Calculated properties

With RPBE on r2SCAN geometries, we obtain for Zr on Ti's site in amorphous Ti35Al15N50 (mean over sites) (remark: not checked against measurements; a learned potential made the glass; some hops don't start from their lowest state; sites were chosen for an easy hop of the host's atom) a barrier to hop into a neighbouring Ti vacancy of 0.51 eV.